Q: What does DFT-r2SCAN give for the point defect Ir_i in WC (space group P-6m2)?
A: The Bader charge on Ir is -0.62 e, the local magnetic moment on Ir is 0 μB, the Ω_rel is 24.3 Å3, the minimum Ir-C distance is 1.88 angstrom and the minimum Ir-W distance is 2.35 angstrom.

Task: estimate the DFT-r2SCAN result for an Ir atom dissolved interstitially in amorphous GeSe2 (charge state +2, averaged over the lowest-energy site in each cell) (remark: a learned potential made the glass; the guest binds to a flaw of the glass in some cells).
Answer: Bader charge on the Ir atom 0.01 e and net spin moment 1 μB

Q: What does DFT-r2SCAN give for vacancy-mediated Ir diffusion in Os (space group P6_3/mmc) (on the Os sublattice, in a pair with one Os vacancy)?
A: The Bader charge on Ir at the saddle point is -0.34 e, the local magnetic moment on Ir in the transition state is 0 μB, the relaxation volume at the saddle point is -0.6 Å3 and the minimum Ir-Os distance at the transition state is 2.68 angstrom.

Task: estimate the DFT-r2SCAN result for Ir migration by the vacancy mechanism in ZrN (space group Fm-3m) (on Zr's site, paired with a vacancy of Zr).
Answer: QTAIM charge of Ir in the ground-state configuration -0.05 e, μ(Ir) in the lowest-energy state 0 μB, ground-state relaxation volume 1.5 Å3 and d_min(Ir-N) in the lowest-energy configuration 1.98 angstrom